DFT results

At the DFT-LDA level, the (1 0 0) tetragonal CaPZr surface (#129) (14.4 Å thick layer) shows a workfunction of 3.54 eV.

At the vdW-DF3-opt1 level, the (11-20) hexagonal BaGePd2 surface (#194) (4.4 Å thick layer) (remark: doubtful) shows a workfunction of 3.56 eV.